formula & case & theory & remark & result \\
\hline
SiMe2(NMe2)2 adsorbed on fluorinated monoclinic HfO2(001), with 7.6 bridging F per nm² & molecularly adsorbed at 0.95 per nm² & RPBE-D3//r2SCAN+rVV10 & not checked against measurements; one of several forms of this termination; the surface is metastable, as it has a lower form & binding energy to the surface (negative if bound) -1.06 eV \\
BCl$_{3}$ adsorbed on B-precovered Mo(321) with 23.4 B atoms per nm² & surface cell area 1.11 nm² & optB88-vdW//rev-vdW-DF2 & the same calculation in rev-vdW-DF2 missed its lab check on clean surfaces; the surface itself rearranges; the layer rearranges into a lower form than its reference; an adsorbed state may be short-lived; the layer has a lower arrangement that the search missed & ΔE$_{ads}$ (negative for stable adsorption) -0.80 eV; E$_{ads}$ − E$_{ads}$(clean surface), positive if weaker 1.53 eV \\
ethylenediamine adsorbed on bare Cu(111) & molecularly adsorbed at 1.14 per nm² & r2SCAN+rVV10 & this method missed its lab check & binding energy to the surface (negative if bound) -1.44 eV \\
Ru(Me-amd)2(CO)2 adsorbed on Al-terminated RuAl(100) & Me-amd: N,N'-dimethylacetamidinate & optB88-vdW//rev-vdW-DF2 & the same calculation in rev-vdW-DF2 missed its lab check & ΔE$_{ads}$ (negative for stable adsorption) -2.43 eV; formation energy referenced to solid Ru and gas-phase CH$_{4}$, NH$_{3}$, H$_{2}$O and H$_{2}$ 10.25 eV \\